{"formula": "carbon diselenide", "sg": "Pbcn", "xc": "r2SCAN+rVV10", "remark": "doubtful: it includes the strain energy of another functional's geometry", "enthalpy of formation [eV/atom]": 0.7}
{"formula": "Tl3SeO4F", "sg": "I4/mcm", "case": "+2.4% uniaxial strain parallel to [001]", "xc": "r2SCAN", "mean strain normal to the load axis [%]": -0.932}
{"formula": "Co3SmB2", "sg": "P6/mmm", "case": "-2.4% uniaxial strain parallel to [0001]", "xc": "PBEsol", "a [Å]": 5.102, "unit-cell edge length c [Å]": 2.822, "crystallographic density Dx [g/cm3]": 9.104, "mean nearest-neighbour (NN) spacing [Å]": 2.170, "minimum first-shell coordination distance d_min of Sm [Å]": 2.822, "largest Sm–ligand distance in the first coordination shell [Å]": 2.946, "experiment": "unstrained Co3SmB2 (P6/mmm): a = 5.11 Å (298 K)"}
{"formula": "TlY3Mg2", "sg": "P-3m1", "xc": "SevenNet-l3i5 (machine-learned potential)", "remark": "without LO-TO splitting", "highest Γ-point phonon frequency [cm^-1]": 188}
{"formula": "MgAl2SnO6", "sg": "P-3m1", "xc": "GW (G₀W₀@HSE06)", "calculated band gap [eV]": 3.0}
{"formula": "AlIn2YN4", "sg": "I4/mmm", "xc": "HSE06", "calculated direct gap Eg,dir [eV]": 1.777}
{"formula": "MnAl12", "sg": "Im-3", "case": "at 10 GPa", "xc": "PBEsol", "density of states within about 0.4 eV of the Fermi energy [states/eV per atom]": 0.260}
{"formula": "In3AlGa2P3Sb3", "sg": "P31c", "xc": "HSE06", "volume [A^3/atom]": 27}